Calculated properties

HgZn2SeTe2 in I-4m2 by Stillinger-Weber (force field) → average volume per atom 28.0 Å^3/atom